DFT results

At the DFT-r2SCAN level, MgZnSn in F-43m shows a net magnetic moment of 0.00 μB/atom. At the r2SCAN+rVV10 level, Ba2Mg15Al2(10-11) surface in No. 166 shows a work function of 3.34 eV. At the DFT-HSE06 level, LiTiO(AsO4) in No. 62 shows a theoretical band gap of 5.19 eV. At the RPBE level, the (114) surface of Ti5In2Sb in I4/mmm shows an adsorption energy of H by RPBE of -1.13 eV, an adsorption energy of OH by RPBE of -2.242 eV and an adsorption energy of H less that of OH by RPBE of 1.12 eV.